Calculated properties

LaPd7Bi2 (I4/mmm); DFT-r2SCAN; average QTAIM atomic volume of La: 17.8 Å^3; average QTAIM atomic volume of Pd: 19.6 Å^3; average QTAIM atomic volume of Bi: 22.8 Å^3
monoclinic Cs2NaMn(CN)6 (P2_1/c); DFT-r2SCAN; average QTAIM atomic volume of Cs: 40.0 Å^3; average QTAIM atomic volume of Na: 8.6 Å^3; average QTAIM atomic volume of Mn: 7.9 Å^3; average QTAIM atomic volume of C: 11.7 Å^3; average QTAIM atomic volume of N: 23.8 Å^3
orthorhombic La3Pd3In2Sn (Amm2); DFT-r2SCAN; average QTAIM atomic volume of La: 22.8 Å^3; average QTAIM atomic volume of Pd: 24.7 Å^3; average QTAIM atomic volume of In: 24.2 Å^3; average QTAIM atomic volume of Sn: 26.1 Å^3
rhombohedral In2Ta3S6 (R32); DFT-r2SCAN; average QTAIM atomic volume of In: 31.3 Å^3; average QTAIM atomic volume of Ta: 13.1 Å^3; average QTAIM atomic volume of S: 23.4 Å^3
monoclinic GeO2 (C2); DFT-r2SCAN; average QTAIM atomic volume of Ge: 7.9 Å^3; average QTAIM atomic volume of O: 18.7 Å^3
cubic Ta6Ni16Ge7 (Fm-3m); DFT-r2SCAN; average QTAIM atomic volume of Ta: 14.7 Å^3; average QTAIM atomic volume of Ni: 11.6 Å^3; average QTAIM atomic volume of Ge: 12.7 Å^3
tetragonal Cu3Au12Al (P4/mmm); DFT-r2SCAN; average QTAIM atomic volume of Cu: 11.5 Å^3; average QTAIM atomic volume of Au: 18.2 Å^3; average QTAIM atomic volume of Al: 8.0 Å^3
tetragonal Sr2Pt4AlSi3 (P-4m2); DFT-r2SCAN; average QTAIM atomic volume of Sr: 16.8 Å^3; average QTAIM atomic volume of Pt: 26.0 Å^3; average QTAIM atomic volume of Al: 7.2 Å^3; average QTAIM atomic volume of Si: 13.7 Å^3